Computed values

GaSe/Ga2Se3 heterobilayer with polar α-In2Se3-type Ga2Se3, 1×1/1×1 stack, matching strain applied to the polar layer, its 6-fold side facing GaSe and its polarization P pointing away / HSE06 on r2SCAN+rVV10 geometries (remark: not checked against measurements) / calculated electronic band gap 1.56 eV
perovskite-phase CaTiO3 with La occupying 4 of the Ca sites and Ga occupying 4 of the Ti sites in 8 formula units, single SQS, zero stress, space group P1 / r2SCAN+rVV10 (remark: not checked against measurements) / calculated electronic band gap 3.04 eV
boron-doped wurtzite AlN (4.17% of cation sites), (0001)-oriented film at 0% biaxial strain, single Al46B2N48 special quasirandom structure, lowest unconstrained polarization-switching path found for 48 formula units / HSE06 on r2SCAN+rVV10 geometries / calculated electronic band gap (at the transition state) 5.22 eV
polar orthorhombic (Pca21) ZrO2 with Sc on 6.25% of the cation sites and compensating vacancies on 1.56% of the O sites, film orientation (001), +2% biaxial strain, Zr30Sc2O63 simulation cell, one quasi-random structure / r2SCAN meta-GGA (remark: not checked against measurements) / calculated electronic band gap (counting any defect levels) 3.88 eV
Ruddlesden-Popper Sr2TiO4 with 2 La for Sr and 2 Al for Ti in 4 formula units, lowest arrangement found, stress-free, space group Pmma / DFT (PBEsol) (remark: not checked against measurements) / calculated electronic band gap 3.09 eV
a bilayer of WSSe (Se-W-S from the bottom) on WSSe (S-W-Se from the bottom) in AbA CbC stacking, sites lettered from the bottom, anions in capitals / HSE06 on r2SCAN+rVV10 geometries (remark: not checked against measurements) / calculated electronic band gap 2.08 eV
layered hexagonal GaN co-doped with 12.5 cat% Zn and 12.5 cat% Zr, held flat, stress-free, Ga36Zn6Zr6N48 SQS supercell, one configuration / DFT-LDA (remark: the same calculation in HSE06 missed its lab check) / calculated electronic band gap (counting any defect levels) 1.09 eV
La-substituted m-phase ZrO2 (P21/c) with a La cation fraction of 6.25% and a compensating O-vacancy fraction of 1.56%, epitaxially strained to the (001) plane of the polar phase at 0% biaxial strain, in its own lowest-energy orientation, single Zr30La2O63 SQS / DFT (PBEsol) (remark: not checked against measurements) / calculated electronic band gap (counting any defect levels) 3.52 eV
an antiparallel bilayer of BN in Ab Cb stacking, sites lettered from the bottom, anions in capitals / HSE06 on r2SCAN+rVV10 geometries (remark: not checked against measurements) / calculated electronic band gap 5.50 eV
polar orthorhombic (Pca21) ZrO2 with Gd on 6.25% of the cation sites and compensating vacancies on 1.56% of the O sites, (001) film at +3% biaxial strain, one quasi-random Zr30Gd2O63 cell / HSE06 on r2SCAN+rVV10 geometries (remark: not checked against measurements; 4f levels left out) / calculated electronic band gap (counting any defect levels) 4.95 eV
H-MoSTe/MoSe2 van der Waals bilayer with AbA CbC stacking (Janus monolayer on top, ordered S-Mo-Te upward), sites labeled bottom to top, uppercase for anions and lowercase for cations, strained to the same lattice parameter / rev-vdW-DF2 with spin-orbit coupling (remark: not checked against measurements) / calculated electronic band gap 0.37 eV
antiparallel two-layer stack with ZrSe2 below, SnSe2 above and atomic planes ordered AbC AcB from the bottom up, sites labeled bottom to top, uppercase for anions and lowercase for cations, strained to the same lattice parameter / HSE06 on r2SCAN+rVV10 geometries (remark: not checked against measurements) / calculated electronic band gap 1.13 eV